crystal & space group & system & functional & remark & result \\
\hline
bare molybdenum(110) & - & reaction Ru(EtCp)2 → C14H17Ru* + H* (by C-H scission; Ru(EtCp)2 = bis(ethylcyclopentadienyl)ruthenium) at a full inhibitor layer of 3-hexyne (bound by hexyne → C6H9* + ½ H2; 3.3 per nm²), surface cell area 1.54 nm², p = 10 Pa & transition-state theory on optB88-vdW//r2SCAN+rVV10 & not checked against measurements; an unconfirmed saddle; assumes that the H is carried off; the inhibitors move aside, over an unknown barrier; with estimated vibrations & log10 of the net rate per site in s⁻¹, ignoring competing reactions (150 °C) -13.1; log10 of the net rate per site in s⁻¹, ignoring competing reactions (250 °C) -10.9; log10 of the net rate per site in s⁻¹, ignoring competing reactions (350 °C) -9.3 \\
Ti vacancy in a stack of monoclinic HfO2(010) between TiN(001) electrodes & - & outermost electrode layer at interface 1, site coordinated by 5 N + 1 O, 9.4×10¹³ cm⁻² & r²SCAN & one site in one model & shortest distance across the vacancy, N-N 2.99 Å \\
Hf2Si & I4/mcm, #140 & Hf on the Si site & LAK + defect scattering theory & not checked against measurements & residual resistivity in the dilute limit (averaged over directions) 83.2 μΩ cm per at.% \\
gas-phase dissociative ionization e⁻ + BH2(iPr) → BH(iPr)⁺ (rearranged) + H + 2 e⁻ & - & - & CCSD(T)//ωB97X-D3(BJ) & not checked against measurements & thermochemical threshold energy at 0 K 11.12 eV \\
P21/c monoclinic phase of HfO2 with Be dopants at 3.12% of cation sites and charge-neutralizing O vacancies at 1.56% of sites & - & in-plane cell vectors of the polar phase's (001) plane scaled by -2% biaxial strain, own orientation of lowest energy, one special quasi-random Hf31BeO63 cell & r2SCAN+rVV10 & not checked against measurements & shortest edge of the pseudocubic cell 4.932 Å; middle edge of the pseudocubic cell 5.127 Å; longest edge of the pseudocubic cell 5.323 Å \\
MgO & - & Ti at an interstitial site & r²SCAN & the spin is unsure; a lower state may be missing & local moment on the Ti atom (charge 0, in its PAW sphere) 1.60 μB \\
pristine α-Al2O3(0001) & - & Zr atom (bonded to 4 N, and to 3 O of the surface) of intact adsorbed Zr(NEtMe)4, θ = 0.73 nm⁻² & PBEsol ΔSCF on r2SCAN+rVV10 geometries & not checked against measurements; less sure for a transition metal in a compound & core-level Zr 3d5/2 binding-energy shift (relative to Zr bonded to 4 N in gaseous Zr(NEtMe)4) 1.73 eV \\
amorphous In-Ga-Zn oxide (In:Ga:Zn = 4:2:3) & - & O atom (bonded to 3 In and 1 Zn; 3.29 Å from the defect) at an O vacancy (charge 0; the missing O was bonded to 3 In and 1 Zn; nearest metals Zn at 1.8 Å, In at 2.1 Å, In at 2.6 Å, In at 2.7 Å and Ga at 3.1 Å) & HSE06 on r2SCAN geometries & such values missed their lab check; a learned potential made the glass & quadrupole coupling C_Q of ¹⁷O -2.61 MHz \\
the aqueous cleavage of the Si-Cl bond of SiCl3-Cl by HF & - & 3 further explicit waters, etchant at 1 mol/L, associative path & B3LYP-D4/C-PCM & this method missed its lab check & Gibbs energy rise at 25 °C (between the two points that set ωB97M-V's barrier) 65.3 kJ/mol \\
fcc Cu Σ3(111)[1-10] symmetrical tilt grain boundary with B solute & - & A = 0.66 nm² per solute & GGA-PBEsol & only its sign in r2SCAN was checked against measurements & Rice-Wang change in the work of separation per solute atom (negative if embrittling) (solute left where the cleavage finds it) -0.36 eV \\
CH3C(CH)NC(CH3)N adsorbed on the Al/Ni-terminated NiAl(110) surface & - & - & rev-vdW-DF2 & this method missed its lab check & formation energy (against CH4(g), NH3(g) and H2(g)) 5.08 eV \\
amorphous indium gallium zinc oxide with an atomic ratio of In:Ga:Zn = 10:1:1 & - & O atom (of a hydroxyl; neighbours In at 2.24 Å (which has 6 O), In at 2.28 Å (6 O), In at 2.36 Å (6 O); H at 0.974 Å; 0.97 Å from the defect) at interstitial H (charge +1; as a hydroxyl; nearest metals In at 2.5 Å, In at 2.6 Å, In at 2.7 Å, In at 2.9 Å and In at 3.1 Å) & r²SCAN & not checked against measurements; a learned potential made the glass; includes a lasting rearrangement of the glass; without the cell's charged background, about 0.2 eV higher per unit of positive charge; with the core hole its sign may differ & initial-state O 1s binding-energy shift (relative to its element's mean in the defect-free film) 1.18 eV; initial-state O 1s binding-energy shift (relative to the same atom without the defect) 1.33 eV \\
D513 Ni2Al3(11-20) with 8.1 O atoms per nm², deposited at random and annealed & - & 2 structures sampled and averaged, surface repeat unit of 135 Å² & r²SCAN & - & mean Al-O bond length between added atoms and the substrate 1.78 Å; mean Ni-O bond length between added atoms and the substrate 2.00 Å \\
intermediate complex in the ligand exchange Rh(CH2CHCH2)(CO)2 + AlH3 → RhH(CO)2 + AlH2(CH2CHCH2) in the gas phase & - & S = 0, new bonds formed and old bonds not yet broken & ωB97M-V//ωB97X-D3(BJ) & not checked against measurements & enthalpy at 298 K relative to the separated reactants -73.0 kJ/mol \\
amorphous indium gallium oxide with In:Ga = 1:2 & - & - & DD-PBE0 & a learned potential made the glass; larger cells give narrower gaps & theoretical gap with tail states 3.95 eV \\
the aqueous half-reaction [Cr(H2O)6]³⁺ + e⁻ ⇌ [Cr(H2O)6]²⁺ & - & - & ωB97M-V/C-PCM//B3LYP-D4 with no outer waters and a literature proton hydration energy & the same calculation in ωB97M-V/SMD missed its lab check & standard reduction potential vs SHE 1.20 V \\
hydroxylated m-ZrO2(-111) slab with 4.5 bridge-bonded OH per nm² of surface & - & C atom (in C2F3O2; bonded to 2 O and C) of the adsorbed product of the step OH* + CF3COOH → O2CCF3* + H2O, θ = 0.75 nm⁻² & PBEsol ΔSCF on r2SCAN+rVV10 geometries & not checked against measurements; the product may have lower forms; less sure, as electrons probably drifted into a level that the hole pulls down & core-level C 1s binding-energy shift (relative to C bonded to 2 O and C in gaseous CF3COOH) -2.69 eV \\
MoS2 monolayer & - & one impact of a neutral 15 eV Ar atom, θi = 0° from the normal, aim point 0.1 Å off the center of the widest top-layer gap, impact parameter b = 1.73 Å (top S) and 1.87 Å (top S), T_slab = 0 K, depth = 0 at the topmost host atom, positive downward & r2SCAN molecular dynamics & one trajectory, not a mean & distance from the projectile to its nearest atom (at 1.3 fs) 3.72 Å; distance from the projectile to its nearest atom (at 8.9 fs) 3.16 Å; distance from the projectile to its nearest atom (at 16.7 fs) 2.65 Å; distance from the projectile to its nearest atom (at 25 fs) 2.25 Å; distance from the projectile to its nearest atom (at 33.2 fs) 2.12 Å; distance from the projectile to its nearest atom (at 39 fs) 2.17 Å \\
TiCl4 + SiH2Cl2 → Ti(SiHCl2)Cl3 + HCl (silylation, gas phase) & - & - & transition-state theory with Eckart tunneling on ωB97M-V//ωB97X-D3(BJ) & not checked against measurements & log10 of the rate constant in cm³ molecule⁻¹ s⁻¹ (100 °C, high-pressure limit) -41.7; log10 of the rate constant in cm³ molecule⁻¹ s⁻¹ (200 °C, high-pressure limit) -35.9; log10 of the rate constant in cm³ molecule⁻¹ s⁻¹ (300 °C, high-pressure limit) -32.0; log10 of the rate constant in cm³ molecule⁻¹ s⁻¹ (400 °C, high-pressure limit) -29.3 \\
amorphous indium gallium zinc oxide with an atomic ratio of In:Ga:Zn = 1:3:6 & - & In atom (bonded to 5 O and 1 H; to 6 O without the defect; 1.84 Å from the defect) at interstitial H (charge -1; as H on metal; nearest metals Zn at 1.7 Å, In at 1.8 Å, In at 2.7 Å, Zn at 3.3 Å and In at 3.4 Å) & r²SCAN & not checked against measurements; a learned potential made the glass; usually not the lowest form at this charge; without the cell's charged background, about 0.2 eV higher per unit of positive charge; with the core hole its sign may differ & initial-state In 1s binding-energy shift (relative to its element's mean in the defect-free film) 0.01 eV; initial-state In 1s binding-energy shift (relative to the same atom without the defect) -0.44 eV \\
gas-phase dissociative ionization e⁻ + Si(NMe2)2(NEtMe) → Si(NMe2)2⁺ + NEtMe + 2 e⁻ & - & - & r2SCAN-D4//ωB97X-D3(BJ) & not checked against measurements & thermochemical threshold energy at 0 K 9.23 eV \\
dimerized Si(100) (2×1) with a monolayer of Cl, one on each dimer atom & - & I atom (bonded to Si of the surface) of reacted HfI4 (split into ClHfI3 (with Cl from the slab, with no bond to the surface) and I (on Si)), θ = 0.85 nm⁻² & r2SCAN ΔSCF on r2SCAN+rVV10 geometries & its lab check passed, but had no case like this; other products may be lower & core-level I 3d5/2 binding energy (from the vacuum level of the adsorbate-free surface, calibrated to one measured line) 625.02 eV \\
reaction Ti(CH3CH(CH3)O)4(NH)* + H* → Ti(CH3CH(CH3)O)3(NH)* + CH3CH(CH3)OH* on N/Ti-terminated TiN(100) & - & - & rev-vdW-DF2 & the saddle is only one stage's, and another may be higher; DFT didn't follow the whole path & Ti-O distance in the transition state (breaking bond) 3.67 Å; O-H distance in the transition state (forming bond) 0.99 Å; magnitude of the transition state's imaginary frequency (rigid slab) 56 cm-1; net Bader charge on the adsorbate in the transition state -0.93 e; zero-point correction to the forward barrier 0.16 eV \\
a-InZnO (In:Zn = 2:1) & - & Zn atom (bonded to 4 O at 1.90 to 2.10 Å), defect-free, melt-quenched sample 2 & LAK on r2SCAN geometries & such values missed their lab check; a learned potential made the glass & quadrupole coupling C_Q of ⁶⁷Zn 19.9 MHz \\
low-density amorphous structure of InGaZnO4 at 5.53 grams per cubic centimetre & - & In atom (bonded to 5 O; to 4 O without the defect; 3.88 Å from the defect) at interstitial H (charge +1; as a hydroxyl; nearest metals Zn at 2.4 Å, In at 2.6 Å, In at 2.7 Å, Ga at 2.9 Å and In at 3.4 Å) & LAK on r2SCAN geometries & such values missed their lab check, which had only other elements; a learned potential made the glass; includes a lasting rearrangement of the glass & quadrupole coupling C_Q of ¹¹⁵In -208 MHz \\
methylated amorphous SiO2 (a model of SiOCH), with 2.8 Si-CH3 and 1.4 OH per nm² & - & inhibitor layer of chlorotrimethylsilane (bound by SiMe3Cl + H* → SiC3H9* + HCl), 1.45 nm² cell & optB88-vdW//r2SCAN+rVV10 & r2SCAN+rVV10 missed its lab check on layers' densities and losses; another form might fill its gaps; one patch of a glass that a learned potential made; the slab may have a lower form; this layer may not form & saturation coverage (until sites run out or further molecules gain over 0.5 eV less than the first) 0.7 molecules per nm² \\
vapor-phase ligand metathesis of ZnCl2 with Al(CH3)3 giving Zn(CH3)Cl and Al(CH3)2Cl & - & - & CCSD(T)//ωB97X-D3(BJ) & not checked against measurements & reaction enthalpy at 298 K -51.7 kJ/mol \\
gas-phase reaction PH2Ph → PH + C6H6 & - & - & transition-state theory on CCSD(T)//PBE0-D3(BJ) & not checked against measurements; a structure keeps a stray imaginary mode; a large T1 diagnostic; the products need a change of spin & log10 of the high-pressure rate constant in s⁻¹ (200 °C) -14.3; log10 of the high-pressure rate constant in s⁻¹ (300 °C) -9.4; log10 of the high-pressure rate constant in s⁻¹ (400 °C) -6.0 \\
gas-phase silylation Cu(P(CH3)3)Cp + SiH4 → Cu(P(CH3)3)(SiH3) + CpH & - & - & transition-state theory with Eckart tunneling on r2SCAN-D4//ωB97X-D3(BJ) & not checked against measurements & log10 of the rate constant in cm³ molecule⁻¹ s⁻¹ (100 °C, high-pressure limit) -26.2; log10 of the rate constant in cm³ molecule⁻¹ s⁻¹ (200 °C, high-pressure limit) -23.5; log10 of the rate constant in cm³ molecule⁻¹ s⁻¹ (300 °C, high-pressure limit) -21.7; log10 of the rate constant in cm³ molecule⁻¹ s⁻¹ (400 °C, high-pressure limit) -20.3 \\
beta-Si3N4 & - & Si-site Zn, total magnetization (μB): 1 for q = +1, 2 for q = 0 & r²SCAN & the spin is unsure; one charge would lose its carrier to a band & mass-weighted displacement ΔQ between the charge states (+1/0) 3.85 amu^½ Å; largest displacement of an atom between the charge states (+1/0) 0.70 Å \\
bare Ru(0001) & - & reaction Ru(EtCp)2 → C14H17Ru* + H* (by C-H scission; Ru(EtCp)2 = bis(ethylcyclopentadienyl)ruthenium) at a full inhibitor layer of iodoethane (bound by EtI → C2H4* + I* + ½ H2; 2.5 per nm²), 1.57 nm² cell, gas at 10 Pa & transition-state theory on rev-vdW-DF2//r2SCAN+rVV10 & not checked against measurements; the inhibitors move aside, over an unknown barrier; with estimated vibrations & Arrhenius activation energy of the reaction from the adsorbed state (250 °C) 1.02 eV; log10 of the rate constant of the reaction from the adsorbed state in s⁻¹ (250 °C) 3.0; log10 of the reverse rate constant in s⁻¹ (250 °C) 9.5; log10 of the reaction probability per collision (250 °C) -8.6 \\
polar Pca2₁ phase of ZrO2 with 12.5 cat.% Ti & - & (111) film, -2% biaxial strain, Zr28Ti4O64 SQS cell, single domain, axis 1 = long axis, axis 3 ∥ P (fluorite reference) & GGA-PBEsol & not checked against measurements & piezoelectric constant e33 -2.22 C/m²; piezoelectric constant e31 -1.87 C/m²; piezoelectric constant e32 -2.33 C/m²; piezoelectric constant e15 -0.33 C/m²; piezoelectric constant e24 0.93 C/m² \\